Calculated properties

With r2SCAN, we obtain for the Bi2O6Se (110) surface [Ccce] (t_film = 8.0 Å) an E_surf of 0.28 J m⁻².
With PBEsol+D3(BJ), we obtain for the Be2MgS3 (010) surface [Cc] (t_film = 16.4 Å) (remark: doubtful: it includes the strain energy of another functional's geometry) an E_surf of 0.92 J m⁻².
With r2SCAN, we obtain for the In2SbTi5 (100) surface [I4/mmm] (t_film = 4.1 Å) an E_surf of 1.44 J m⁻².
With r2SCAN, we obtain for the Ga2PSb (11-20) surface [P3m1] (t_film = 10.2 Å) an E_surf of 0.43 J m⁻².
With PET-OMat-S (machine-learned potential), we obtain for the BaBiGePt2 (010) surface [P2_1/m] (t_film = 9.3 Å) an E_surf of 0.53 J m⁻².
With PBEsol, we obtain for the (100) surface of CaRhSi [P4/nmm] (10.2 Å film) an E_surf of 1.32 J m⁻².
Calculations on the Ga2SeSi (110) surface [I-42d] (t_film = 6.0 Å) with PBEsol yield an E_surf of 0.74 J m⁻².
Calculations on the (100) surface of BaMg2Ga6 [Immm] (6.5 Å film) with PBEsol yield an E_surf of 0.82 J m⁻².
With MACE-MPA-0 (machine-learned potential), we obtain for the C4Hf2MoNb (11-20) surface [R3m] (t_film = 6.4 Å) an E_surf of 2.66 J m⁻².
With LDA, we obtain for the (101) surface of Hf3Mn2Ir [P4/mmm] (12.0 Å film) (remark: doubtful: it includes the strain energy of another functional's geometry) an E_surf of 2.96 J m⁻².
Calculations on the Ag3PdSc4 (110) surface [P4/mmm] (t_film = 4.7 Å) with PET-OMat-S (machine-learned potential) yield an E_surf of 1.00 J m⁻².
Calculations on the Ir2Ni (110) surface [Immm] (t_film = 13.0 Å) with r2SCAN yield an E_surf of 2.32 J m⁻².
Calculations on the AsPVW (010) surface [Pmn2_1] (t_film = 5.7 Å) with rMS-RPBEl (remark: doubtful: it includes the strain energy of another functional's geometry) yield an E_surf of 2.07 J m⁻².
With PBEsol, we obtain for the (10-10) surface of Co2AuCuSn4 [P-3m1] (7.0 Å film) an E_surf of 1.15 J m⁻².
Calculations on the AgIn4 (100) surface [I4/m] (t_film = 10.3 Å) with r2SCAN (remark: doubtful: it includes the strain energy of another functional's geometry) yield an E_surf of 0.44 J m⁻².
Calculations on the (100) surface of CaTaNO2 [I4/mcm] (10.9 Å film) with r²SCAN+D3(BJ) yield an E_surf of 1.55 J m⁻².
Calculations on the Mg4NiO5 (100) surface [C2/m] (t_film = 12.8 Å) with rigid-ion Morse (force field) yield an E_surf of 2.86 J m⁻².
With HSE06, we obtain for the C4MoTi4 (001) surface [I4/m] (t_film = 8.6 Å) (remark: doubtful: it includes the strain energy of another functional's geometry) an E_surf of 1.76 J m⁻².
Calculations on the (11-20) surface of Mg2STe [R3m] (12.8 Å film) with PBEsol+SOC (remark: doubtful: it includes the strain energy of another functional's geometry) yield an E_surf of 0.34 J m⁻².
Calculations on the AlCa2O6Ta (010) surface [P2_1/c] (t_film = 8.1 Å) with rev-vdW-DF2 (remark: doubtful: it includes the strain energy of another functional's geometry) yield an E_surf of 1.71 J m⁻².
With HISS, we obtain for the B3NTi3 (001) surface [Cmcm] (t_film = 4.5 Å) (remark: doubtful: it includes the strain energy of another functional's geometry) an E_surf of 3.61 J m⁻².
Calculations on the CuNi3 (11-20) surface [R-3m] (t_film = 6.2 Å) with r2SCAN (remark: doubtful: it includes the strain energy of another functional's geometry) yield an E_surf of 2.32 J m⁻².
Calculations on the (100) surface of Zr3W3N4 [C2] (3.9 Å film) with HSE06 (remark: doubtful: it includes the strain energy of another functional's geometry) yield an E_surf of 2.22 J m⁻².
Calculations on the BaGe2Sn2 (100) surface [I4/mmm] (t_film = 4.9 Å) with mBEEF (remark: doubtful: it includes the strain energy of another functional's geometry) yield an E_surf of 0.40 J m⁻².